First-principles data

substitutional Zr at the Rh site of the Σ5 (310)[001] symmetric tilt grain boundary in CsCl-type RhAl (replacing Rh at the most open boundary site, coverage of one solute atom per 0.84 nm²) was studied in DFT-r2SCAN (remark: not checked against measurements), where its impurity segregation energy with respect to a substitutional lattice site in bulk RhAl (negative if bound) equals -2.74 eV.